Computed values

r²SCAN+rVV10 run on Sc33As8S32 [C2/m, No. 12] finished: mean surface energy of the equilibrium morphology = 0.60 J m⁻², surface area fraction of the dominant form on the equilibrium crystal shape = 46 %, flatness of the Wulff construction = 2.43, degree of elongation of the equilibrium particle shape = 1.01, Wulff crystal sphericity = 0.76, formation energy of a 5 nm nanoparticle = -1.926 eV atom⁻¹
DFT (r2SCAN) run on TlCrGeSeS3 [P21/m] finished: formation energy from the elements = -0.62 eV atom⁻¹
DFT (r2SCAN) run on Sm2ZrS5 [Pnma] finished: formation energy from the elements = -2.21 eV atom⁻¹
DFT (r2SCAN) run on Ca5Si2N6 [C2/m] finished: crystallographic density Dx = 3.06 g/cm³, energy relative to competing phases = 18 meV per atom, E_coh per atom = 5.06 eV atom⁻¹